SiH2(NHtBu)2 adsorbed on fluorinated monoclinic HfO2(-111), with 18.3 F per nm², intact molecule, surface coverage 0.76 nm^-2 / ωB97M-V//r2SCAN+rVV10 (remark: not checked against measurements; the surface is metastable, as it has a lower form; a bond of the surface opens) / electronic adsorption energy ΔE_ads, exothermic negative: -1.15 eV
PF3 adsorbed on the Ni/Si-terminated NiSi(111) surface / RPBE//rev-vdW-DF2 (remark: the same calculation in rev-vdW-DF2 missed its lab check) / adsorbate binding energy (negative = attractive): -0.30 eV / reaction energy to form it from the gases HF, PH3 and H2: -1.31 eV
acetylacetone (enol) adsorbed on 4H-SiC(0001), with one H on each top Si atom, intact molecule, surface coverage 1.02 nm^-2 / ωB97M-V//r2SCAN+rVV10 (remark: not checked against measurements) / electronic adsorption energy ΔE_ads, exothermic negative: -0.52 eV
NH3 adsorbed on fluorinated β-Ga2O3(010), with 2.9 terminal F and 8.7 bridging F per nm², coverage 0.73 per nm², intact / ωB97M-V//r2SCAN+rVV10 (remark: not checked against measurements; the surface is metastable, as it has a lower form; a bond of the surface opens) / electronic adsorption energy ΔE_ads, exothermic negative: -2.12 eV
SiMe3Cl adsorbed on bare Cu(111), coverage 1.14 per nm², intact / RPA@PBEsol//r2SCAN+rVV10 (remark: not checked against measurements) / electronic adsorption energy ΔE_ads, exothermic negative: -0.27 eV
N2 on Ru(0001) with 11.8 preadsorbed O atoms per nm², 1.02 nm² surface supercell / r2SCAN+rVV10//rev-vdW-DF2 (remark: the same calculation in rev-vdW-DF2 missed its lab check on clean surfaces) / adsorbate binding energy (negative = attractive): -0.41 eV / ΔE_ads relative to the clean surface (positive = weaker adsorption): 0.44 eV
B2H6 on unpassivated NiAl(110), intact molecule, surface coverage 1.08 nm^-2 / rev-vdW-DF2 (remark: the same calculation in r2SCAN+rVV10 missed its lab check; partly dissociated, with a bond stretched by over 18%; at best metastable, as a reacted form is lower in r2SCAN+rVV10) / electronic adsorption energy ΔE_ads, exothermic negative: -0.09 eV
NH3 adsorbed on Rh(111) precovered with 1.3 acac per nm², 1.57 nm² cell, acac: acetylacetonate / r2SCAN+rVV10//rev-vdW-DF2 (remark: the same calculation in rev-vdW-DF2 missed its lab check on clean surfaces; the slab's lower magnetic state isn't used) / adsorbate binding energy (negative = attractive): -1.43 eV
SiMe3(NMe2) adsorbed on amorphous Si3N4 with 4.3 NH2 and 4.3 NH per nm², intact molecule, surface coverage 0.86 nm^-2 / r2SCAN+rVV10 (remark: not checked against measurements; one small patch, and a learned potential made the glass; the surface is metastable, as it has a lower form) / electronic adsorption energy ΔE_ads, exothermic negative: -0.71 eV
bis(N,N'-diisopropylacetamidinato)nickel adsorbed on hydroxylated α-Al2O3(0001), with 15.3 bridging OH per nm², intact molecule, surface coverage 0.73 nm^-2 / rev-vdW-DF2//r2SCAN+rVV10 (remark: not checked against measurements) / electronic adsorption energy ΔE_ads, exothermic negative: -1.14 eV
H2S adsorbed on a free monolayer of WS2, coverage 0.72 per nm², intact / r2SCAN+rVV10 (remark: not checked against measurements) / electronic adsorption energy ΔE_ads, exothermic negative: -0.16 eV
AsH2(tBu) adsorbed on α-cristobalite SiO2(101) with 4.9 single silanols per nm², intact molecule, surface coverage 0.61 nm^-2 / rev-vdW-DF2//r2SCAN+rVV10 (remark: the same calculation in r2SCAN+rVV10 missed its lab check) / electronic adsorption energy ΔE_ads, exothermic negative: -0.48 eV
Hf(MeCp)2Me(OMe) adsorbed on Si(100)-(2×1), with one Cl on each dimer atom, coverage 0.42 per nm², intact / RPBE-D3//r2SCAN+rVV10 (remark: not checked against measurements; at best metastable, as a reacted form is lower in r2SCAN+rVV10) / electronic adsorption energy ΔE_ads, exothermic negative: -0.53 eV
NH2 on clean Ir(111), intact molecule, surface coverage 0.98 nm^-2 / RPA@PBEsol//r2SCAN+rVV10 / electronic adsorption energy ΔE_ads, exothermic negative: -2.73 eV
ZrF4 adsorbed on Si-terminated ZrSi2(021) (axes c < a < b) / rev-vdW-DF2 (remark: this method missed its lab check) / adsorbate binding energy (negative = attractive): -1.19 eV / formation energy E_f with respect to solid zirconium and gaseous HF and H2: -7.59 eV
CH4 on Mo(321) with 5.4 preadsorbed C atoms per nm², 1.11 nm² surface supercell / r2SCAN+rVV10//rev-vdW-DF2 (remark: the same calculation in rev-vdW-DF2 missed its lab check on clean surfaces; the surface itself rearranges; the layer rearranges into a lower form than its reference; the layer has a lower arrangement that the search missed) / adsorbate binding energy (negative = attractive): -0.54 eV
Al(hfac)Cl2 adsorbed on Al-terminated θ-CuAl2(001), hfac: hexafluoroacetylacetonate / optB88-vdW//rev-vdW-DF2 (remark: the same calculation in rev-vdW-DF2 missed its lab check) / adsorbate binding energy (negative = attractive): -2.87 eV / formation energy (against Al(s), HCl(g), H2O(g), CH4(g), HF(g) and H2(g)): 2.37 eV
HMe-amd adsorbed on Al/Sc-terminated Al3Sc(111), HMe-amd: N,N'-dimethylacetamidine / rev-vdW-DF2 (remark: this method missed its lab check) / adsorbate binding energy (negative = attractive): -1.73 eV / reaction energy to form it from the gases CH4, NH3 and H2: 2.81 eV
atomic I adsorbed on Si-terminated C54-TiSi2(111) precovered with 17.6 Ti per nm², 1.36 nm² surface supercell / optB88-vdW//rev-vdW-DF2 (remark: the same calculation in rev-vdW-DF2 missed its lab check on clean surfaces; the program warned about an electronic state) / adsorbate binding energy (negative = attractive): -4.12 eV / ΔE_ads relative to the clean surface (positive = weaker adsorption): -1.68 eV
OH on free-standing single-layer h-BN, intact molecule, surface coverage 0.74 nm^-2 / rev-vdW-DF2//r2SCAN+rVV10 (remark: not checked against measurements) / electronic adsorption energy ΔE_ads, exothermic negative: -0.78 eV
SiMe3(OEt) adsorbed on hydroxylated monoclinic ZrO2(-111), with 4.5 bridging OH per nm², intact molecule, surface coverage 0.75 nm^-2 / rev-vdW-DF2//r2SCAN+rVV10 (remark: not checked against measurements; a bond of the surface opens) / electronic adsorption energy ΔE_ads, exothermic negative: -0.82 eV
adsorbed N atom on the bare (111) surface of Cu2O, coverage of 0.81 nm⁻² / HSE06-D3//r2SCAN+rVV10 (remark: not checked against measurements; distant slab atoms move, so it may depend on the cell's size; the surface is metastable, as it has a lower form) / electronic adsorption energy ΔE_ads, exothermic negative: -1.75 eV / E_ads (vs. ½ N2): 3.16 eV
benzaldehyde adsorbed on amorphous Si2N2O with 1.7 NH2, 3.4 OH and 3.4 NH per nm², intact molecule, surface coverage 0.85 nm^-2 / HSE06-D3//r2SCAN+rVV10 (remark: not checked against measurements; one small patch, and a learned potential made the glass; the surface is metastable, as it has a lower form) / electronic adsorption energy ΔE_ads, exothermic negative: -0.95 eV
trimethyl(pyrrolidino)silane adsorbed on TiN(111), with a full layer of O in the places of the next N, and H on one O in three, intact molecule, surface coverage 1.08 nm^-2 / rev-vdW-DF2 (remark: not checked against measurements; an idealized termination; at best metastable, as a reacted form is lower in r2SCAN+rVV10) / electronic adsorption energy ΔE_ads, exothermic negative: -0.64 eV